First-principles data

crystal, method, remark, "imaginary frequency of the transition state (magnitude, rigid slab) [1/cm]", net charge on the adsorbate at the saddle point (Bader partitioning) [e], ZPE difference between transition state and initial state [eV]
the reaction Ir(CH2CHCHCH2)(Cp)* → Ir(CH2CHCCH2)(Cp)* + H* on Ir(211), rev-vdW-DF2, "the barrier may be too low, as DFT didn't follow the whole path; DFT didn't follow the whole path", 666, -0.24, -0.13